{"compound": "orthorhombic titanium monosilicide", "space_group": "Cmmm", "system": "-2% uniaxial strain along [100]", "method": "PBEsol", "density of states N(E) averaged over approximately EF ± 0.2 eV [states/eV per atom]": 0.553, "strain energy Es [meV atom⁻¹]": 2.727, "uniaxial tensile stress (negative in compression) [GPa]": -2.761}
{"compound": "monoclinic Cr2FeS2Se2", "space_group": "C2/m", "system": "+1.6% biaxial strain in the (001) plane, other dimensions held", "method": "vdW-DF-C09", "density of states N(E) averaged over approximately EF ± 0.2 eV [states/eV per atom]": 0.549, "spin polarization ratio near the Fermi energy [%]": 88.67, "largest local magnetic moment (spin contribution) [μB]": 3.085}
{"compound": "tetragonal CoMn3", "space_group": "P4/mmm", "system": "+1% biaxial strain in the (001) plane", "method": "PBE", "remark": "doubtful", "density of states N(E) averaged over approximately EF ± 0.2 eV [states/eV per atom]": 0.918, "mean carrier speed at the Fermi energy [10⁵ m/s]": 2.187, "spin polarization ratio near the Fermi energy [%]": 66.66, "largest local magnetic moment (spin contribution) [μB]": 2.822, "strain energy Es [meV atom⁻¹]": 1.702, "mean in-plane stress (negative in compression) [GPa]": 2.571}
{"compound": "orthorhombic Al3Zr3Y2", "space_group": "Amm2", "method": "PBE", "density of states N(E) averaged over approximately EF ± 0.2 eV [states/eV per atom]": 0.852}
{"compound": "tetragonal RuTiCa2O6", "space_group": "I4/m", "method": "PBE", "density of states N(E) averaged over approximately EF ± 0.2 eV [states/eV per atom]": 0.249, "spin polarization ratio near the Fermi energy [%]": -95.63}
{"compound": "CuInSe2", "space_group": "C2/m", "method": "PBEsol", "density of states N(E) averaged over approximately EF ± 0.2 eV [states/eV per atom]": 0.442, "mean carrier speed at the Fermi energy [10⁵ m/s]": 4.477}
{"compound": "hexagonal Co4GeTi", "space_group": "P-6m2", "system": "at 10 GPa", "method": "LDA", "density of states N(E) averaged over approximately EF ± 0.2 eV [states/eV per atom]": 1.022}
{"compound": "monoclinic Ni4PtCoFe4", "space_group": "Pm", "system": "+3% biaxial strain in the (001) plane", "method": "PBE", "density of states N(E) averaged over approximately EF ± 0.2 eV [states/eV per atom]": 0.910, "spin polarization ratio near the Fermi energy [%]": -61.08, "largest local magnetic moment (spin contribution) [μB]": 2.867, "mean in-plane stress (negative in compression) [GPa]": 9.615}